* Sr6SeTeS4 [C2]: r²SCAN formation energy -2.3 eV/atom
* Ti6ZnSn [P4/mmm], 1 + 1 superlattice: GGA-PBEsol formation energy -0.2 eV/atom
* Fe2CuCo2NiCd2 [P-4m2]: GGA-PBEsol volume 13 Å³/atom
* Ru3P2 [P-3m1]: PET-OMAD-S (machine-learned potential) elastic constant C44 134.0 GPa, Poisson's ratio (Hill average) 0.344, longitudinal speed of sound in a polycrystal 6.106 km/s, transverse speed of sound in a polycrystal 2.979 km/s, elastic Debye temperature 418.6 K